At the scalar-relativistic r2SCAN level, the Hg–Tl pair (neutral atoms, isolated) (lowest electronic state found, head-on collision, by centre-of-mass energy) (remark: not checked against measurements) shows a closest-approach distance at 300 eV of 1.070 Å, a closest-approach distance at 1000 eV of 0.809 Å and a closest-approach distance at 3000 eV of 0.605 Å. According to scalar-relativistic CCSD(T), an isolated pair of neutral Ge and Zr atoms (lowest electronic state found, head-on collision, by centre-of-mass energy) (remark: not checked against measurements) has a closest-approach distance at 1 eV of 1.880 Å, a closest-approach distance at 3 eV of 1.790 Å, a closest-approach distance at 10 eV of 1.611 Å, a closest-approach distance at 100 eV of 1.096 Å, a closest-approach distance at 300 eV of 0.842 Å and a closest-approach distance at 1000 eV of 0.615 Å. At the scalar-relativistic r2SCAN level, the N–Re pair (neutral atoms, isolated) (lowest electronic state found, head-on collision, by centre-of-mass energy) (remark: not checked against measurements) shows a closest-approach distance at 300 eV of 0.661 Å, a closest-approach distance at 1000 eV of 0.4612 Å and a closest-approach distance at 3000 eV of 0.3111 Å. According to scalar-relativistic ωB97M-V, the Cr–Ru pair (neutral atoms, isolated) (lowest electronic state found, head-on collision, by centre-of-mass energy) (remark: not checked against measurements) has a closest-approach distance at 1 eV of 1.594 Å, a closest-approach distance at 3 eV of 1.515 Å, a closest-approach distance at 10 eV of 1.378 Å, a closest-approach distance at 30 eV of 1.215 Å, a closest-approach distance at 100 eV of 0.998 Å and a closest-approach distance at 300 eV of 0.797 Å. At the scalar-relativistic PBE0 level, the Ru–La pair (neutral atoms, isolated) (lowest electronic state found, head-on collision, by centre-of-mass energy) (remark: not checked against measurements) shows a closest-approach distance at 1000 eV of 0.715 Å and a closest-approach distance at 3000 eV of 0.519 Å. At the scalar-relativistic LDA level, the B–Hf pair (neutral atoms, isolated) (lowest electronic state found, head-on collision, by centre-of-mass energy) (remark: not checked against measurements; lacks spin-orbit coupling, which matters here) shows a closest-approach distance at 1 eV of 1.460 Å, a closest-approach distance at 3 eV of 1.386 Å, a closest-approach distance at 10 eV of 1.231 Å, a closest-approach distance at 30 eV of 1.036 Å, a closest-approach distance at 100 eV of 0.812 Å and a closest-approach distance at 300 eV of 0.607 Å. According to scalar-relativistic ωB97M-V, the Ti–Ba pair (neutral atoms, isolated) (lowest electronic state found, head-on collision, by centre-of-mass energy) (remark: not checked against measurements) has a closest-approach distance at 1000 eV of 0.614 Å and a closest-approach distance at 3000 eV of 0.4334 Å. At the scalar-relativistic ωB97M-V level, the Cl–W pair (neutral atoms, isolated) (lowest electronic state found, head-on collision, by centre-of-mass energy) (remark: not checked against measurements; lacks spin-orbit coupling, which matters here) shows a closest-approach distance at 1 eV of 1.723 Å, a closest-approach distance at 3 eV of 1.661 Å, a closest-approach distance at 10 eV of 1.522 Å, a closest-approach distance at 30 eV of 1.324 Å and a closest-approach distance at 100 eV of 1.063 Å. According to scalar-relativistic LDA, the H–Cd pair (neutral atoms, isolated) (lowest electronic state found, head-on collision, by centre-of-mass energy) (remark: not checked against measurements) has a closest-approach distance at 1000 eV of 0.1969 Å and a closest-approach distance at 3000 eV of 0.1056 Å. According to scalar-relativistic LDA, the K–Nb pair (neutral atoms, isolated) (lowest electronic state found, head-on collision, by centre-of-mass energy) (remark: not checked against measurements) has a closest-approach distance at 1000 eV of 0.560 Å and a closest-approach distance at 3000 eV of 0.3834 Å. According to scalar-relativistic LDA, the P–Zn pair (neutral atoms, isolated) (lowest electronic state found, head-on collision, by centre-of-mass energy) (remark: not checked against measurements) has a closest-approach distance at 1000 eV of 0.4762 Å and a closest-approach distance at 3000 eV of 0.3184 Å. At the scalar-relativistic ωB97M-V level, the Sr–Lu pair (neutral atoms, isolated) (lowest electronic state found, head-on collision, by centre-of-mass energy) (remark: not checked against measurements) shows a closest-approach distance at 1 eV of 2.675 Å, a closest-approach distance at 3 eV of 2.265 Å, a closest-approach distance at 10 eV of 1.846 Å, a closest-approach distance at 30 eV of 1.514 Å, a closest-approach distance at 100 eV of 1.191 Å and a closest-approach distance at 300 eV of 0.933 Å. At the scalar-relativistic MP2 level, the Li–Re pair (neutral atoms, isolated) (lowest electronic state found, head-on collision, by centre-of-mass energy) (remark: not checked against measurements) shows a closest-approach distance at 300 eV of 0.533 Å, a closest-approach distance at 1000 eV of 0.3499 Å and a closest-approach distance at 3000 eV of 0.2197 Å. At the scalar-relativistic PBE0 level, an isolated pair of neutral Zn and Nb atoms (lowest electronic state found, head-on collision, by centre-of-mass energy) (remark: not checked against measurements) shows a closest-approach distance at 1000 eV of 0.608 Å and a closest-approach distance at 3000 eV of 0.4298 Å. At the scalar-relativistic CCSD(T) level, the Al–Cl pair (neutral atoms, isolated) (lowest electronic state found, head-on collision, by centre-of-mass energy) (remark: not checked against measurements) shows a closest-approach distance at 1 eV of 1.546 Å, a closest-approach distance at 3 eV of 1.492 Å, a closest-approach distance at 10 eV of 1.365 Å, a closest-approach distance at 30 eV of 1.173 Å, a closest-approach distance at 100 eV of 0.876 Å and a closest-approach distance at 300 eV of 0.622 Å. At the scalar-relativistic PBE0 level, an isolated pair of neutral C and W atoms (lowest electronic state found, head-on collision, by centre-of-mass energy) (remark: not checked against measurements) shows a closest-approach distance at 300 eV of 0.639 Å, a closest-approach distance at 1000 eV of 0.4387 Å and a closest-approach distance at 3000 eV of 0.2916 Å. At the scalar-relativistic CCSD(T) level, the Mn–Au pair (neutral atoms, isolated) (lowest electronic state found, head-on collision, by centre-of-mass energy) (remark: not checked against measurements) shows a closest-approach distance at 1 eV of 1.923 Å, a closest-approach distance at 3 eV of 1.822 Å, a closest-approach distance at 10 eV of 1.629 Å, a closest-approach distance at 30 eV of 1.391 Å and a closest-approach distance at 100 eV of 1.103 Å. According to scalar-relativistic CCSD(T), the B–Cu pair (neutral atoms, isolated) (lowest electronic state found, head-on collision, by centre-of-mass energy) (remark: not checked against measurements) has a closest-approach distance at 1 eV of 1.381 Å, a closest-approach distance at 3 eV of 1.296 Å, a closest-approach distance at 10 eV of 1.124 Å, a closest-approach distance at 30 eV of 0.910 Å, a closest-approach distance at 100 eV of 0.688 Å and a closest-approach distance at 300 eV of 0.508 Å. At the scalar-relativistic MP2 level, an isolated pair of neutral H and Os atoms (lowest electronic state found, head-on collision, by centre-of-mass energy) (remark: not checked against measurements) shows a closest-approach distance at 300 eV of 0.3717 Å and a closest-approach distance at 1000 eV of 0.2237 Å. At the scalar-relativistic PBE0 level, the Sr–Cs pair (neutral atoms, isolated) (lowest electronic state found, head-on collision, by centre-of-mass energy) (remark: not checked against measurements) shows a closest-approach distance at 1 eV of 3.088 Å, a closest-approach distance at 3 eV of 2.525 Å, a closest-approach distance at 10 eV of 2.051 Å, a closest-approach distance at 30 eV of 1.675 Å, a closest-approach distance at 100 eV of 1.295 Å and a closest-approach distance at 300 eV of 0.977 Å. At the scalar-relativistic ωB97M-V level, the N–Sc pair (neutral atoms, isolated) (lowest electronic state found, head-on collision, by centre-of-mass energy) (remark: not checked against measurements) shows a closest-approach distance at 3000 eV of 0.209 Å. According to scalar-relativistic Hartree-Fock, an isolated pair of neutral Ga and Cs atoms (lowest electronic state found, head-on collision, by centre-of-mass energy) (remark: not checked against measurements) has a closest-approach distance at 1000 eV of 0.660 Å and a closest-approach distance at 3000 eV of 0.4669 Å. According to scalar-relativistic PBE0, the O–Tl pair (neutral atoms, isolated) (lowest electronic state found, head-on collision, by centre-of-mass energy) (remark: not checked against measurements; lacks spin-orbit coupling, which matters here) has a closest-approach distance at 1 eV of 1.544 Å, a closest-approach distance at 3 eV of 1.482 Å, a closest-approach distance at 10 eV of 1.351 Å, a closest-approach distance at 30 eV of 1.174 Å, a closest-approach distance at 100 eV of 0.937 Å and a closest-approach distance at 300 eV of 0.716 Å. At the scalar-relativistic LDA level, the Zn–Ir pair (neutral atoms, isolated) (lowest electronic state found, head-on collision, by centre-of-mass energy) (remark: not checked against measurements; lacks spin-orbit coupling, which matters here) shows a closest-approach distance at 1 eV of 1.816 Å, a closest-approach distance at 3 eV of 1.729 Å, a closest-approach distance at 10 eV of 1.565 Å, a closest-approach distance at 30 eV of 1.355 Å and a closest-approach distance at 100 eV of 1.103 Å. At the scalar-relativistic PBE0 level, an isolated pair of neutral K and Re atoms (lowest electronic state found, head-on collision, by centre-of-mass energy) (remark: not checked against measurements) shows a closest-approach distance at 300 eV of 0.843 Å, a closest-approach distance at 1000 eV of 0.609 Å and a closest-approach distance at 3000 eV of 0.4317 Å. According to scalar-relativistic Hartree-Fock, the Tc–Ag pair (neutral atoms, isolated) (lowest electronic state found, head-on collision, by centre-of-mass energy) (remark: not checked against measurements) has a closest-approach distance at 1000 eV of 0.696 Å and a closest-approach distance at 3000 eV of 0.4951 Å. At the scalar-relativistic LDA level, an isolated pair of neutral Mg and Sc atoms (lowest electronic state found, head-on collision, by centre-of-mass energy) (remark: not checked against measurements) shows a closest-approach distance at 1 eV of 2.123 Å, a closest-approach distance at 3 eV of 1.867 Å, a closest-approach distance at 10 eV of 1.505 Å, a closest-approach distance at 30 eV of 1.208 Å, a closest-approach distance at 100 eV of 0.900 Å and a closest-approach distance at 300 eV of 0.625 Å. According to scalar-relativistic ωB97M-V, the O–Cs pair (neutral atoms, isolated) (lowest electronic state found, head-on collision, by centre-of-mass energy) (remark: not checked against measurements) has a closest-approach distance at 1000 eV of 0.4769 Å and a closest-approach distance at 3000 eV of 0.3107 Å. According to scalar-relativistic MP2, the Co–Hf pair (neutral atoms, isolated) (lowest electronic state found, head-on collision, by centre-of-mass energy) (remark: not checked against measurements; lacks spin-orbit coupling, which matters here; far from CCSD(T), as second order isn't enough) has a closest-approach distance at 1 eV of 1.459 Å, a closest-approach distance at 3 eV of 1.429 Å and a closest-approach distance at 10 eV of 1.352 Å. According to scalar-relativistic Hartree-Fock, the In–Pb pair (neutral atoms, isolated) (lowest electronic state found, head-on collision, by centre-of-mass energy) (remark: not checked against measurements) has a closest-approach distance at 300 eV of 1.039 Å, a closest-approach distance at 1000 eV of 0.775 Å and a closest-approach distance at 3000 eV of 0.569 Å. According to scalar-relativistic ωB97M-V, the He–Rb pair (neutral atoms, isolated) (lowest electronic state found, head-on collision, by centre-of-mass energy) (remark: not checked against measurements) has a closest-approach distance at 1 eV of 1.958 Å, a closest-approach distance at 3 eV of 1.641 Å, a closest-approach distance at 10 eV of 1.290 Å, a closest-approach distance at 30 eV of 0.952 Å, a closest-approach distance at 100 eV of 0.642 Å and a closest-approach distance at 300 eV of 0.4295 Å. According to scalar-relativistic r2SCAN, a single gas-phase pair of neutral Pt atoms (lowest electronic state found, head-on collision, by centre-of-mass energy) (remark: not checked against measurements; lacks spin-orbit coupling, which matters here) has a closest-approach distance at 1 eV of 1.857 Å, a closest-approach distance at 3 eV of 1.800 Å, a closest-approach distance at 10 eV of 1.671 Å, a closest-approach distance at 30 eV of 1.492 Å and a closest-approach distance at 100 eV of 1.251 Å.